{"formula": "Y2Mn3P4", "sg": "Pnma", "xc": "r²SCAN+rVV10", "highest magnetic moment on any atom [μ_B]": 3.83, "saturation magnetisation μ_0M_s [T]": 0.00, "abs(P(EF)) [%]": 0.00, "energy of the lowest non-ferromagnetic order relative to the ferromagnetic state [meV per magnetic atom]": -296}
{"formula": "BiAuO(SO4)", "sg": "P21/c, no. 14", "xc": "r²SCAN+rVV10", "cell volume per atom [A^3/atom]": 14.2}
{"formula": "Li24Zr6O19(O2)5", "sg": "P1, no. 1", "xc": "HSE06", "calculated smallest valence-to-conduction band separation at the same k-point [eV]": 4.30}
{"formula": "CoMoN2", "sg": "P63/mmc, no. 194", "xc": "PBEsol", "ΔEf [eV atom⁻¹]": -0.32}